Calculated properties

## single Rh adatom on α-cristobalite SiO2(101) with 4.9 Cl per nm², unreacted with the surface
PBEsol results
remark: the same calculation in r2SCAN+rVV10 missed its lab check; rests on an intact structure that is metastable against reacting with the surface
single-atom adsorption strength relative to the gas-phase atom (higher = more strongly bound): 2.26 eV

## wurtzite aluminum nitride, pair made of a N interstitial and a S atom occupying a N lattice site (Nᵢ–S_N), in the q = 0 charge state
r2SCAN results
Bader charge of one N atom 1.7 Å from the defect center: -1.96 e
2-atom average of the Al net atomic charge (Bader) at 2.1 Å from the defect center: 2.38 e
Bader charge of one N atom 2.6 Å from the defect center: -2.35 e
2-atom average of the Al net atomic charge (Bader) at 2.6 Å from the defect center: 2.40 e
2-atom average of the N net atomic charge (Bader) at 2.9 Å from the defect center: -2.39 e
2-atom average of the N net atomic charge (Bader) at 3.0 Å from the defect center: -2.39 e

## nitrided Si(001)/SiO₂ stack, Si atom (bonded to 1 F at 1.62 Å, 1 N at 1.74 Å and 2 Si at 2.33 to 2.36 Å; bonded to the added F; 1.3 Å into the Si from the interface) at a regular Si-Si bond with added F (charge -1; 1.2 Å into the Si from the interface) in a stack
HSE06 results
remark: one small model of the interface; atoms move off their sites
IAO atomic charge of silicon in the electronic ground state: 0.98 e

## gaseous V(SiH3)Cl2, name: dichloro(silyl)vanadium
ωB97M-V//ωB97X-D3(BJ) results
remark: not checked against measurements
adiabatic IP (cation undergoes rearrangement): 7.18 eV

## reaction TaH(Cp)* → Ta(Cp)* + H* on Si-terminated TaSi2(10-12)
harmonic transition-state theory on RPBE//rev-vdW-DF2 results
log10(kf/s⁻¹) at 200 °C: 8.2
log10(kf/s⁻¹) at 300 °C: 9.2
log10(kf/s⁻¹) at 400 °C: 9.9
lg(k_rev/s⁻¹) at 300 °C, site-normalised, unit coverages: 9.1

## adsorbate-free NiSi(010) (space group Pnma, shortest lattice parameter b), etch step HF(g) → F (on 1 Si) + H (on 1 Si) (HF breaking its H-F bond), lateral cell area of 1.13 nm²
rev-vdW-DF2//r²SCAN+rVV10 results
remark: not checked against measurements; the surface is metastable, as it has a lower form
adsorption energy before reaction (negative if bound): -0.24 eV
reaction energy referenced to the separated reactants: -2.20 eV

## amorphous InGaZnO_x (In/Ga/Zn molar ratio 10/1/1), In atom (bonded to 5 O; 3.67 Å from the defect) at an O vacancy holding two H (charge +2; as one H on metal and a hydroxyl; the missing O was bonded to 2 In, 1 Ga and 1 Zn; nearest metals In at 2.1 Å, Zn at 2.2 Å, In at 2.2 Å, Ga at 2.4 Å and Ga at 3.7 Å)
r2SCAN results
remark: not checked against measurements; a learned potential made the glass; without the cell's charged background, about 0.2 eV higher per unit of positive charge; with the core hole its sign may differ
initial-state ΔBE(In 1s) vs. the In mean in the defect-free film: 0.25 eV
initial-state ΔBE(In 1s) vs. the same atom without the defect: 0.04 eV

## non-crystalline TiO₂ with 4.1 surface OH groups per square nanometer, reaction OH* + AcOH → OAc* + H2O (AcOH = acetic acid), lateral cell area: 1.46 nm²
optB88-vdW//r²SCAN+rVV10 results
remark: r2SCAN+rVV10 missed its lab check on barriers; one patch of a glass that a learned potential made
activation barrier relative to the adsorbed state: 0.23 eV
transition-state energy relative to the separated reactants: -1.05 eV

## rutile TiO₂ with 2 Ti replaced by Si in a supercell of 8 formula units, Cm (No. 8), one SQS, σij = 0, ideal rutile frame with a ≤ b
PBEsol results
remark: the same calculation in PBEsol on the r2SCAN+rVV10 structure missed its lab check
electronic contribution to the permittivity along a: 6.12
high-frequency relative permittivity ε∞ in the b direction: 6.12
high-frequency dielectric constant along c: 7.28

## CH₃NCH adsorbed on the Al/Co-terminated CoAl(110) surface
rev-vdW-DF2 results
remark: this method missed its lab check
ΔE_form with CH₄, NH₃ and H₂ gases as the energy reference: 1.29 eV

## decomposition of adsorbed Al(CH₃)Cl to adsorbed AlCl and adsorbed CH₃ on Al/Sc-terminated Al₃Sc(111)
RPBE//rev-vdW-DF2 results
activation barrier relative to the adsorbed reactant: 1.19 eV

## gaseous WO2F⁺, cation of: fluorodioxotungsten
ωB97M-V//ωB97X-D3(BJ) results
ground-state spin multiplicity (2S + 1): 1

## polar orthorhombic (Pca21) HfO2 with Al on 6.25% of the cation sites and V on 6.25% of the cation sites, stress-free, one quasi-random Hf28Al2V2O64 cell
LDA results
mean static dielectric constant at fixed strain: 25.3
εa at fixed strain (static, long axis): 22.0
static relative permittivity εr along the b axis at constant strain: 27.9
static dielectric constant along the polar c axis at fixed strain: 26.1

## V_O in low-density a-InGaZnO₄ (5.24 g/cm³), number of atoms: 168, sample index: 4
HSE06 (relaxed in HSE06) + transition-state theory with r²SCAN prefactors results
remark: a learned potential made the glass; not checked against measurements
log D (base 10, D in cm²/s) at 100 °C with EF pinned at the CBM and trapping in the 0 charge state: -25.5
log D (base 10, D in cm²/s) at 200 °C with EF pinned at the CBM and trapping in the 0 charge state: -20.7
log D (base 10, D in cm²/s) at 300 °C with EF pinned at the CBM and trapping in the 0 charge state: -17.6
log D (base 10, D in cm²/s) at 400 °C with EF pinned at the CBM and trapping in the 0 charge state: -15.3

## complex formed between Al(CH₃)₃ and Si(NH₂)₄ in the gas phase before they react to yield Al(CH₃)₂(NH₂) and Si(CH₃)(NH₂)₃, singlet; second reactant: a molecular model of an amino group; surface modeled: silicon nitride
ωB97X-D3(BJ) results
r_Si–C (bond formed during the reaction): 3.90 Å
Mayer bond order of the Si–C bond formed in the reaction: 0.00

## Heusler ScCu2Ga (Fm-3m), r2SCAN structure
r²SCAN + Boltzmann transport with a constant mean free path results
remark: this method missed its lab check
apparent charge-carrier density from the modulus of the mean Hall constant at 295 K: 2.43 ×10²² cm⁻³
μ_Hall/ℓ (T = 295 K, MFP ℓ in nm): 1.97 cm²/Vs

## N-terminated ε-TaN(10-11) with an adsorbed layer of NH₂, simulation cell of 1.12 nm² in the surface plane
RPBE//rev-vdW-DF2 results
remark: not checked against measurements; the surface itself rearranges; at best metastable in rev-vdW-DF2; a forced packing, past saturation
ΔEf per adsorbate at 12.5 nm^-2 vs. NH₃(g) and H₂(g), mean: -0.01 eV

## the gas-phase dissociative ionization e⁻ + CoCl2(NMe3) → CoCl(NMe3)⁺ + Cl + 2 e⁻
PBE0-D3(BJ)//ωB97X-D3(BJ) results
remark: not checked against measurements
Eth (thermochemical, 0 K): 10.67 eV

## electron-impact cracking of GeF₂Br₂ gas to GeFBr₂⁺ + F + 2e⁻
r²SCAN-D4//ωB97X-D3(BJ) results
remark: not checked against measurements
Eth (thermochemical, 0 K): 13.61 eV

## monoclinic hafnium oxide, pair made of a vacant O site and a Nb atom occupying a Hf lattice site (Vac_O–Nb_Hf), O site with 3 Hf ligands, mean bond length 2.08 Å, net spin moment 1 μB when the charge is +2 and 0 μB when it is +1
r2SCAN results
remark: such energies were too low in their lab check
vertical emission energy for radiative capture of an electron by the defect in charge state +2: 0.91 eV
E_opt (vertical), electron photoionization to the conduction band from charge +1: 2.75 eV

## HI adsorbed on the clean Rh(111) surface, adsorbed as the whole molecule, 1.01 per square nanometre
rev-vdW-DF2 results
remark: at best metastable, as a reacted form is lower in r2SCAN+rVV10
shortest interfacial I-Rh bond, adsorbate I to substrate Rh: 2.65 Å

## cyclo[CCHCHCHCHCH]* + * → cyclo[CCCHCHCHCH]* + H* over Ru(10-11)
harmonic transition-state theory on r²SCAN+rVV10//rev-vdW-DF2 results
remark: the same calculation in rev-vdW-DF2 missed its lab check on barriers
log10(kf/s⁻¹) at 200 °C: 9.0
log10(kf/s⁻¹) at 300 °C: 9.8
log10(kf/s⁻¹) at 400 °C: 10.3
lg(k_rev/s⁻¹) at 300 °C, site-normalised, unit coverages: 6.5

## β phase of the clean GaAs(001)-c(4×4) surface, neutral Be atom on Ga's site, 1.28 nm² slab cell
r²SCAN+rVV10 results
remark: this method missed its lab check
segregation energy from the ninth atomic layer to the third atomic layer (negative if favourable): -0.19 eV
segregation energy from the ninth atomic layer to the fifth atomic layer (negative if favourable): 0.03 eV
segregation energy from the ninth atomic layer to the seventh atomic layer (negative if favourable): 0.03 eV

## tetragonal RhHg₂ (P4/mmm), DFT-r2SCAN optimised crystal structure
LAK + Boltzmann transport with a constant mean free path results
remark: the same calculation in r2SCAN missed its lab check; a component's sign depends on the scattering that is assumed
normal Hall coefficient at 295 K (low field along a, negative for n-type conduction): -2.73 ×10⁻¹⁰ m³/C
ordinary Hall resistivity per unit field ρH/B at 295 K for weak B along c (negative for electron-like conduction): 0.563 ×10⁻¹⁰ m³/C
low-field ordinary Hall constant at 295 K, averaged over field directions (positive if hole-like): -1.63 ×10⁻¹⁰ m³/C